First-principles data

According to DFT (PBE), MgCdZn$_4$O$_6$ [P3m1] (remark: doubtful: it includes the strain energy of another functional's geometry) has an energy of formation of -1.51 eV per atom.
According to DFT (PBEsol), ordered Sn$_{0.125}$Si$_{0.375}$Ge$_{0.5}$ [I$\bar{4}$2m] has an energy of formation of 0.04 eV per atom.
At the optB88-vdW level, the (100) surface plane of Ti$_2$CN [Pmmn] (4.5 Å slab) shows a density of states within about 0.2 eV of the Fermi level of 0.449 states/eV per atom.
According to DFT (PBE), the (110) surface of Na2Te [Fm-3m] (10.4 Å film) has a calculated smallest direct gap of 2.108 eV.
At the DFT (PBEsol) level, the (100) surface plane of monoclinic Ga$_2$O$_3$ (11.9 Å slab) shows an ionization potential of 7.07 eV.
According to RPBE, the (100) surface plane of Al$_3$PAs$_2$ [I$\bar{4}$m2] (4.0 Å slab) has an ionization potential of 5.44 eV.
At the optB88-vdW level, the (100) surface plane of ordered W$_{0.5}$Mo$_{0.5}$N [Imm2] (8.6 Å slab) shows a density of states within about 0.2 eV of the Fermi level of 0.589 states/eV per atom.
At the DFT-LDA level, the (100) surface of Lu2Pd2Pb [P4/mbm] (11.5 Å film) shows a density of states within about 0.2 eV of the Fermi level of 0.518 states/eV per atom.
At the DFT (PBE) level, the (0001) surface of C40 CrSi2 [P6222] (10.6 Å film) (remark: doubtful) shows a work function of 4.24 eV. Experimentally, CrSi2 (P6222) has a work function of 3.9 eV (approximate mid-value of reported values).
At the DFT (PBE) level, the (11$\bar{2}$0) surface plane of Ca$_2$F$_3$Cl [R3m] (7.8 Å slab) shows a calculated smallest direct gap of 5.131 eV.
According to DFT (r2SCAN), the (11-20) surface of InGa4As5 [R3m] (8.1 Å film) has an ionization potential of 5.19 eV.
At the PET-OMat-S (machine-learned potential) level, B replacing Si (B$_\text{Si}$) (site 3 of 5) in SnSi$_5$Ge$_6$ [P3m1] (1 out of 15) shows a substitution energy of 0.74 eV.
According to DFT (PBE), Tl replacing Hg (Tl$_\text{Hg}$) in HgAl$_2$S$_4$ [I4$_1$/amd] (1 out of 4) has a lattice constant a of 7.408 Å, a lattice constant c of 10.44 Å, a mean distance from the doped site to its 4 nearest neighbours of 2.636 Å and a change in volume per atom of 1.918 %.
According to DFT (PBEsol), Ni$_2$InSb [Pmn2$_1$] has a volume of 16.0 Å³ per atom.
At the optB88-vdW level, a sheet of Hf2ZrS4Te2 [C2/m] (1 layer) shows a mean electron mass of 0.44 electron masses.
According to DFT (PBE), the (110) surface plane of Cs$_2$GeF$_6$ [Fm$\bar{3}$m] (13.0 Å slab) has a mean distance to the nearest neighbour of 2.130 Å, a distance between the film's outermost nuclei of 12.06 Å and a shortest distance between two atoms of 1.824 Å.
According to WC, the (010) surface plane of ZrTiNbN$_3$ [Imm2] (6.6 Å slab) has a work function of 2.56 eV.
At the DFT (PBE) level, the (010) surface of Ti2HfCN2 [Immm] (4.4 Å film) shows a density of states within about 0.2 eV of the Fermi level of 0.467 states/eV per atom.
According to DFT (PBEsol), rutile VO$_2$ has a lattice constant a of 4.538 Å, a lattice constant c of 2.805 Å, a density of 4.769 g/cm³, a mean distance to the nearest neighbour of 1.905 Å and a shortest distance between two atoms of 1.905 Å. Experimentally, it has a = 4.549 Å (tetragonal) and a density of 4.65 g/cm³ (C4 (rutile type)).
According to DFT (r2SCAN), Nb replacing W (Nb$_\text{W}$) (next to 2 Mo and 6 W) in ordered W$_{0.6}$Mo$_{0.4}$ [Fmmm] (8.33% Nb substitution) has a density of states within about 0.4 eV of the Fermi level of 0.498 states/eV per atom.
According to PET-MAD-S 1.6 (machine-learned potential), ordered Ga$_{0.5}$Al$_{0.5}$Sb$_{0.75}$As$_{0.25}$ [R3m] has an elastic constant C44 of 28.67 GPa, a highest zone-centre vibration of the computed cell of 338.6 cm⁻¹, a Poisson's ratio (Hill average) of 0.258, a Vickers hardness (empirical estimate) of 4.772 GPa, a longitudinal speed of sound in a polycrystal of 4.503 km/s and a transverse speed of sound in a polycrystal of 2.571 km/s.
According to PBEsol+SOC, the (0001) surface plane of rhombohedral Bi (7.8 Å slab) (remark: doubtful: it includes the strain energy of another functional's geometry) has a surface energy of 0.25 J/m². In the lab, Bi (phase not stated) shows a mean surface energy of 0.55 J/m² (523 K).
At the LAK level, InSb shows a calculated gap between filled and empty levels of 0.040 eV.
According to DFT (PBE), a neutral missing O atom (V$_\text{O}$) (3-fold site) in grattarolaite (Fe$_3$PO$_7$) (33-atom host supercell) (remark: not the ground state) has a mean outward shift of the defect site's first shell of neighbours of 0.170 Å and a largest shift of a host atom of 0.733 Å.
At the r²SCAN+D3(BJ) level, the (111) surface plane of YTh$_3$ [Pm$\bar{3}$m] (11.5 Å slab) shows a work function of 3.63 eV.
At the PBE+D3(BJ) level, Al6As4SbP [Cm] (remark: doubtful) shows a mean electron mass of 0.33 electron masses.
According to DFT (PBE), the (110) surface plane of rocksalt NbC [Fm$\bar{3}$m] (12.6 Å slab) (remark: doubtful: it includes the strain energy of another functional's geometry) has a surface energy of 3.09 J/m². Measurements on NbC (Fm-3m) find a mean surface energy of 2.35 J/m².
At the hybrid DFT (HSE06) level, a (11$\bar{2}$0) surface slab of AsP (approximately 9 Å thick) shows a calculated smallest direct gap of 0.573 eV.
According to hybrid DFT (HSE06), the (11$\bar{2}$0) surface plane of In$_2$GaAsSb$_2$ [P3m1] (4.5 Å slab) has an electron affinity of 3.56 eV.
At the DFT (PBE) level, a neutral missing Mo atom (V$_\text{Mo}$) in ordered W$_{0.5}$Mo$_{0.5}$Si$_2$ [C2/m] (36-atom cell, chemical potentials of the pure elements) (remark: doubtful: it includes the strain energy of another functional's geometry) shows a defect formation energy of 3.64 eV.
At the DFT-LDA level, the (010) surface plane of Ga [Cmce] (3.8 Å slab) (remark: doubtful) shows a density of states within about 0.2 eV of the Fermi level of 0.376 states/eV per atom.
At the DFT-LDA level, a 2D sheet of epsilon-InSe (layer count 3) shows a mean electron mass of 0.13 electron masses.